Calculated properties

r²SCAN+rVV10 run on AlN(10-10) passivated with one NH2 group on every outermost Al and one H atom on every outermost N, band of the torsion of NH2 bonded to Al (mixed with the wag of NH2 bonded to Al; rock of NH2 bonded to Al; one mode per cell) at the reacting site before the step N-H* + HfCl4 → N-HfCl3* + HCl, cell area 0.9 nm² (remark: less sure, as it couples to atoms that were held) finished: harmonic wavenumber = 621 1/cm, ν̃_harm with H replaced by ²H = 477 1/cm
RPBE at r²SCAN's lattice run on 4H-SiC, B_{C}-F_{i} pair, 4H polytype, charge +1, Cs symmetry, local vibrational mode: the highest of 2, mainly a stretch of F-B (remark: may lie within the host's longitudinal optical band) finished: harmonic wavenumber = 987 1/cm
r²SCAN+rVV10 run on hydroxylated α-cristobalite SiO2(101) (single silanols, 4.9 OH/nm²), band of the Si-O stretch of OH bonded to Si (mixed with the bend of OH bonded to Si; motion of the slab's own bonds; 7 modes per cell) at the reacting site before the step O-SiMe3* + Al2Me6 → O-Al2Me5* + SiMe4 (earlier: SiMe3(NMe2) binds at O-H and loses NMe2 as HNMe2), cell area 1.6 nm² (remark: such values missed their lab check in r2SCAN+rVV10) finished: mean harmonic wavenumber weighted by IR intensity = 920 1/cm, ν̃_harm with H replaced by ²H = 900 1/cm
HSE06 at r²SCAN's lattice run on GaN, As_{N}-P_{N} pair, charge +1, C1 symmetry, local vibrational mode: the 2nd highest of 3, in a phonon gap (remark: its lab check passed, but had no case like this) finished: harmonic wavenumber = 467 1/cm
DFT (PBEsol) run on hydroxylated m-HfO2(-111) (2.3 terminal OH and 2.3 μ-OH per nm²), band of the antisymmetric Mo-O stretch of O bonded to Hf and Mo (the higher in wavenumber of 2 such; 2 modes per cell) at the reacting site after the step O-H* + O-MoO2Cl* → (O)2MoO2* + HCl (earlier: MoO2Cl2 binds at O-H and loses Cl as HCl), cell area 1.3 nm² (remark: such values missed their lab check in r2SCAN+rVV10; other bonds also changed, which the equation doesn't show; the product may have lower forms) finished: mean harmonic wavenumber weighted by IR intensity = 775 1/cm
PBEsol at r²SCAN's lattice run on CdTe, V_{Te}-H_{i} pair, charge -1, C2v symmetry, local vibrational mode: the 3rd highest of 3, a bend or wag of H across its bonds to Cd and Cd (remark: the cell may be too small) finished: harmonic mode frequency ω (64-site supercell, Brillouin zone sampled at one point) = 476 1/cm
rev-vdW-DF2 run on bare Ru(0001), band of the C-C stretch of CH3 bonded to C (one mode per cell) at the reacting site before the step Et* → CH2=CH2* + H* (earlier: Et is adsorbed alone), 1.0 nm² cell (remark: such values missed their lab check in r2SCAN+rVV10) finished: harmonic wavenumber = 943 1/cm
r²SCAN+rVV10 run on clean Ir(111), band of the skeletal bend at CH bonded to two C and Co (mixed with the bend of CH bonded to two C and Co; the higher in wavenumber of 2 such; one mode per cell) at the reacting site after the step CoCp(CO)2 → Co(C5H5)(CO)* + CO*, cell area 1.0 nm² (remark: such values missed their lab check in r2SCAN+rVV10; the product may have lower forms) finished: harmonic wavenumber = 834 1/cm